DFT results

The band of the O-H stretch of hydrogen-bonded OH bonded to Si (the lower in wavenumber of 2 such; one mode per cell) at the reacting site after the step O-H* + SiMe3(OEt) → O-SiMe2(OEt)* + CH4 on (101)-oriented alpha-cristobalite SiO2 with 4.9 Q3 Si-OH surface sites per nm² (A_cell = 1.6 nm²) was studied in r²SCAN+rVV10 (remark: not checked against measurements; the product may have lower forms), where its infrared intensity (per cell, field normal to the surface) equals 180 km/mol.